Simulation summary

[r2SCAN+rVV10] Bi₃Sr (110) (space group Pm3̄m), a half-occupied layer of SrBi termination above 2 Bi: outward displacement of the outermost Sr atoms relative to the slab centre = -0.21 Å, outward displacement of the outermost Bi atoms relative to the slab centre = -0.30 Å